Crystal & System & Functional & Remark & BE(Mo 3d5/2) relative to the Fermi edge with single-line experimental calibration [eV] & Mo 3d5/2 binding energy shift relative to the substrate peak [eV] \\
\hline
adsorbate-free Mo(110) & surface Mo atom (bonded to 10 Mo, and to Cl and Si of the adsorbate; 0.2 Å above the adsorbate-free surface's top heavy atom; one of 2 alike) beside reacted Si(nPr)Cl3 (split into C3H7Si (on Mo) and 3 × Cl (on Mo)), θ = 0.89 nm⁻² & RPBE ΔSCF on r2SCAN+rVV10 geometries & its lab check passed, but had no case like this; other products may be lower & 227.83 & -0.07 \\